crystal & system & functional & remark & result \\
\hline
Si vacancy with added 3 H near the interface of pseudomorphic Si0.75Ge0.25 on Si(001) & in the silicon, 3.4 Å away from interface 1 & TASK & one site in one model; shallow levels aren't counted & stable charge with the Fermi level at the VBM of Si0.75Ge0.25 0.00 e; stable charge with the Fermi level at the CBM of Si0.75Ge0.25 -1 e \\
solid Cr(C6H7N)(CO)3 (C6H7N has SMILES Nc1ccccc1) & crystal of discrete molecules packed in P-1, 2 f.u. in the primitive cell & rev-vdW-DF2 & - & density 1.701 g/cm³; lowest optical phonon wavenumber at Γ 39 cm-1 \\